Calculated properties

At the HSE06 (partly with r2SCAN force constants) + T-matrix and Boltzmann transport level, Te on a lattice site (Te_Si) in Si (N_defect = 1E+20 cm-3, zero defect charge) (remark: the same calculation in r2SCAN missed its lab check; rough, as its electronic state depends on the k-points; the force constants are rough) shows an average phonon-defect relaxation rate 1/τ at 1 THz, force-constant change only of 0.34 ns⁻¹, an average phonon-defect relaxation rate 1/τ at 1.5 THz, force-constant change only of 2.0 ns⁻¹, an average phonon-defect relaxation rate 1/τ at 2 THz, force-constant change only of 8.5 ns⁻¹, an average phonon-defect relaxation rate 1/τ at 3 THz, force-constant change only of 200 ns⁻¹, an average phonon-defect relaxation rate 1/τ at 4 THz, force-constant change only of 130 ns⁻¹ and an average phonon-defect relaxation rate 1/τ at 6 THz, force-constant change only of 96 ns⁻¹.
According to PBEsol (partly with r2SCAN force constants) + T-matrix and Boltzmann transport, interstitial F in C (space group Fd-3m) (charge -1, no free-carrier scattering, 1e20 defects/cm³) (remark: the same calculation in r2SCAN missed its lab check on dopants that give free carriers; from a small supercell, whose images affect the defect strongly; rough, as an atom is too loosely held to be harmonic) has an average phonon-defect relaxation rate 1/τ at 4 THz, force-constant change only of 0.38 ns⁻¹, an average phonon-defect relaxation rate 1/τ at 6 THz, force-constant change only of 3.3 ns⁻¹, an average phonon-defect relaxation rate 1/τ at 8 THz, force-constant change only of 46 ns⁻¹, an average phonon-defect relaxation rate 1/τ at 12 THz, force-constant change only of 140 ns⁻¹, an average phonon-defect relaxation rate 1/τ at 16 THz, force-constant change only of 110 ns⁻¹ and an average phonon-defect relaxation rate 1/τ at 24 THz, force-constant change only of 110 ns⁻¹.
According to PBEsol (partly with r2SCAN force constants) + T-matrix and Boltzmann transport, a Zr dopant on a B site (Zr_B) in c-BN (charge state q = 0, spin S = 1/2, defect density 1×10²⁰ cm⁻³) (remark: the same calculation in r2SCAN missed its lab check; leaves out scattering by the defect's spin or reorientation; from a small supercell, whose images affect the defect strongly; the force constants are rough; sensitive to a small gap between the defect's levels) has an average phonon-defect relaxation rate 1/τ at 3 THz, force-constant change only of 1.9 ns⁻¹, an average phonon-defect relaxation rate 1/τ at 4 THz, force-constant change only of 9.0 ns⁻¹, an average phonon-defect relaxation rate 1/τ at 6 THz, force-constant change only of 260 ns⁻¹, an average phonon-defect relaxation rate 1/τ at 8 THz, force-constant change only of 220 ns⁻¹, an average phonon-defect relaxation rate 1/τ at 12 THz, force-constant change only of 190 ns⁻¹ and an average phonon-defect relaxation rate 1/τ at 16 THz, force-constant change only of 150 ns⁻¹.
At the HSE06 (partly with r2SCAN force constants) + T-matrix and Boltzmann transport level, a Pt dopant on a Zn site (Pt_Zn) in ZnO (charge 0, 2 unpaired electrons, off-site Pt relaxation, defect density 1×10^20 cm^-3) (remark: the same calculation in r2SCAN missed its lab check; leaves out scattering by the defect's spin or reorientation) shows an average phonon-defect relaxation rate 1/τ at 1.5 THz, force-constant change only of 110 ns⁻¹, an average phonon-defect relaxation rate 1/τ at 2 THz, force-constant change only of 27 ns⁻¹, an average phonon-defect relaxation rate 1/τ at 3 THz, force-constant change only of 39 ns⁻¹ and an average phonon-defect relaxation rate 1/τ at 4 THz, force-constant change only of 39 ns⁻¹.
At the r2SCAN + T-matrix and Boltzmann transport level, a bromine-for-arsenic substitution in zinc blende InAs (space group #216) (1E20 defects/cc, defect charge +2, free-carrier scattering off) (remark: this method missed its lab check on dopants that give free carriers; the defect's scattering is probably a little low; the host's gap nearly or wholly closes in this functional) shows an average phonon-defect relaxation rate 1/τ at 0.5 THz, force-constant change only of 0.17 ns⁻¹, an average phonon-defect relaxation rate 1/τ at 1 THz, force-constant change only of 6.6 ns⁻¹, an average phonon-defect relaxation rate 1/τ at 1.5 THz, force-constant change only of 39 ns⁻¹ and an average phonon-defect relaxation rate 1/τ at 2 THz, force-constant change only of 32 ns⁻¹.
At the r2SCAN + T-matrix and Boltzmann transport level, interstitial Li in ZnInGaO4 (space group R3m) (ordered model, charge +1, no free-carrier scattering, 1e20 defects/cm³) (remark: this method missed its lab check on dopants that give free carriers; the defect's scattering is probably a little low; the real, disordered material conducts heat much less well) shows an average phonon-defect relaxation rate 1/τ at 0.5 THz, force-constant change only of 0.016 ns⁻¹, an average phonon-defect relaxation rate 1/τ at 1 THz, force-constant change only of 0.27 ns⁻¹ and an average phonon-defect relaxation rate 1/τ at 1.5 THz, force-constant change only of 1.7 ns⁻¹.
At the r2SCAN + T-matrix and Boltzmann transport level, a Fe dopant on a Sn site (Fe_Sn) in rutile SnO2 (space group P42/mnm) (charge state -1, 5 unpaired electrons, free-carrier scattering neglected, defect concentration 1 × 10²⁰ cm⁻³) (remark: this method missed its lab check on dopants that give free carriers; the defect's scattering is probably a little low; leaves out scattering by the defect's spin or reorientation) shows an average phonon-defect relaxation rate 1/τ at 1.5 THz, force-constant change only of 0.15 ns⁻¹, an average phonon-defect relaxation rate 1/τ at 2 THz, force-constant change only of 0.58 ns⁻¹, an average phonon-defect relaxation rate 1/τ at 3 THz, force-constant change only of 18 ns⁻¹, an average phonon-defect relaxation rate 1/τ at 4 THz, force-constant change only of 36 ns⁻¹, an average phonon-defect relaxation rate 1/τ at 6 THz, force-constant change only of 28 ns⁻¹ and an average phonon-defect relaxation rate 1/τ at 8 THz, force-constant change only of 41 ns⁻¹.
At the PBEsol (partly with r2SCAN force constants) + T-matrix and Boltzmann transport level, a Ti dopant on a C site (Ti_C) in 4H-SiC (4H, Ti_C(h), off-center and interstitial-plus-vacancy-like, charge +1, 1 unpaired electron, [Ti_C] = 1e20 cm⁻³, free-carrier scattering not included) (remark: the same calculation in r2SCAN missed its lab check on dopants that give free carriers; the defect's scattering is probably a little low; leaves out scattering by the defect's spin or reorientation; from a small supercell, whose images affect the defect strongly) shows an average phonon-defect relaxation rate 1/τ at 2 THz, force-constant change only of 0.57 ns⁻¹, an average phonon-defect relaxation rate 1/τ at 3 THz, force-constant change only of 3.6 ns⁻¹, an average phonon-defect relaxation rate 1/τ at 4 THz, force-constant change only of 17 ns⁻¹, an average phonon-defect relaxation rate 1/τ at 6 THz, force-constant change only of 150 ns⁻¹, an average phonon-defect relaxation rate 1/τ at 8 THz, force-constant change only of 190 ns⁻¹ and an average phonon-defect relaxation rate 1/τ at 12 THz, force-constant change only of 180 ns⁻¹.
At the r2SCAN + T-matrix and Boltzmann transport level, a Mo dopant on an Al site (Mo_Al) in AlSb (charge state +1, 2 unpaired electrons, free-carrier scattering neglected, defect concentration 1 × 10²⁰ cm⁻³) (remark: this method missed its lab check on dopants that give free carriers; the defect's scattering is probably a little low; leaves out scattering by the defect's spin or reorientation) shows an average phonon-defect relaxation rate 1/τ at 0.5 THz, force-constant change only of 0.052 ns⁻¹, an average phonon-defect relaxation rate 1/τ at 1 THz, force-constant change only of 0.91 ns⁻¹, an average phonon-defect relaxation rate 1/τ at 1.5 THz, force-constant change only of 7.4 ns⁻¹, an average phonon-defect relaxation rate 1/τ at 2 THz, force-constant change only of 35 ns⁻¹ and an average phonon-defect relaxation rate 1/τ at 3 THz, force-constant change only of 43 ns⁻¹.